Simulation summary

compound  space group  method  energy of formation [eV/atom]
ZnCa3O4  No. 221  AM05  -2.6
Zn3Sn2Te5  No. 119  MACE-MPA-0 (machine-learned potential)  -0.3